| formula | system | theory | remark | core-level C 1s binding-energy shift (relative to C bonded to 2 H and 2 C in gaseous BuSH, the lower in binding energy of 2 such) [eV] |
|---|---|---|---|---|
| HfO2(-111) (monoclinic, hydroxylated, 2.3 terminal OH nm⁻² + 2.3 bridging OH nm⁻²) | C atom (bonded to 2 H and 2 C; one of 2 alike) of intact adsorbed BuSH, 0.76 nm⁻² coverage | HSE06 ΔSCF on r2SCAN+rVV10 geometries | not checked against measurements | -0.77 |